First-principles data

Crystal & Symmetry & Case & Functional & Remark & E$_{form}$ [eV per atom] \\
\hline
ordered Sc$_{0.5}$Al$_{0.5}$BN$_2$ & P3m1 & - & PET-MAD-S 1.6 (machine-learned potential) & - & -0.95 \\
RuPt & P$\bar{6}$m2 & - & r2SCAN+rVV10 & doubtful: it includes the strain energy of another functional's geometry & 0.14 \\
Ti$_2$OS$_2$ & P$\bar{6}$m2 & - & GGA-PBE & doubtful: it includes the strain energy of another functional's geometry & -1.90 \\
IrPtSi$_2$ & P2$_1$/m & - & GGA-PBEsol & doubtful: it includes the strain energy of another functional's geometry & -0.78 \\
SnGeSe4 & C2/m & sheet, 1 layer & PBE+D3(BJ) & - & -0.16 \\
Na6MnCl8 & Fm-3m & - & GGA-PBEsol & - & -1.70 \\
Cd3ZnTe3Se & R3m & - & GGA-PBE & - & -0.49 \\
Co4SiGe3 & Cm & - & r²SCAN & doubtful: it includes the strain energy of another functional's geometry & -0.13 \\
Co2HfSi2 & I4/mmm & - & GGA-PBEsol & - & -0.84 \\
Ta4NbVN6 & P-6 & - & rev-vdW-DF2 & doubtful: it includes the strain energy of another functional's geometry & -1.30 \\
ordered PtGe$_{0.5}$Si$_{0.5}$ & Pmma & - & LDA & doubtful: it includes the strain energy of another functional's geometry & -0.53 \\
GaAlSeS2 & Cm & - & PET-OMAD-S (machine-learned potential) & - & -0.77 \\
FeCoP & Pnma & - & r²SCAN & doubtful: it includes the strain energy of another functional's geometry & -0.44 \\
ordered Cd$_{0.5}$Hg$_{0.5}$Te & R3m & - & GGA-PBE & - & -0.33 \\
CrCoCu & Imm2 & - & LDA & doubtful: it includes the strain energy of another functional's geometry & 0.14 \\
ThGeTe & I4/mmm & - & r²SCAN & - & -1.14 \\
Ta2WMo3C3N3 & P31m & - & PET-OMat-S (machine-learned potential) & - & -0.35 \\
Pt$_2$Ga$_3$ & P$\bar{3}$m1 & - & GGA-PBEsol & - & -0.63 \\
SiGe & Pm & - & PET-OMat-S (machine-learned potential) & - & 0.02 \\
ScGa3O6 & R-3 & - & optB88-vdW & doubtful: it includes the strain energy of another functional's geometry & -2.43 \\
MgSnZn8O10 & P-4 & - & GGA-PBEsol & - & -1.54 \\
Mg$_6$SiSnGe & Imm2 & - & LAK & doubtful: it includes the strain energy of another functional's geometry & -0.14 \\
AlInGa2Sb4 & Cm & - & PBE+D3(BJ) & - & -0.06 \\
ordered Sn$_{0.75}$Ge$_{0.25}$Te$_{0.5}$S$_{0.5}$Se & - & two-dimensional crystal & GGA-PBEsol & - & -0.20 \\
Pb4Sn4S4TeSe3 & R3m & - & GGA-PBEsol & - & -0.46 \\
ordered Mg$_{0.75}$Zn$_{0.25}$O & R$\bar{3}$m & - & LDA & doubtful: it includes the strain energy of another functional's geometry & -2.53 \\
CaPd$_2$As$_2$ & I4/mmm & - & GGA-PBEsol & - & -0.75 \\
PbBrI & P3m1 & - & rev-vdW-DF2 & - & -1.03 \\
Rb2PdAgF6 & I4/mmm & - & PET-MAD-S 1.6 (machine-learned potential) & - & -2.15 \\
PtAu$_2$Cu$_9$ & P$\bar{3}$m1 & - & PET-MAD-S 1.6 (machine-learned potential) & - & -0.08 \\
MoSeTe & Pm & - & MS2 & doubtful: it includes the strain energy of another functional's geometry & -0.42 \\
rosiaite (PbSb$_2$O$_6$) & - & - & r²SCAN & doubtful: it includes the strain energy of another functional's geometry & -1.57 \\